Computed values

Calculations on a neutral lanthanum vacancy defect (next to 10 Pt and 8 Zn) in orthorhombic Zn5Pt5La2 (Pmmm) (supercell of 24 atoms) with DFT-PBEsol yield a DOS near E_F (about ±0.4 eV) of 0.426 states/eV per atom.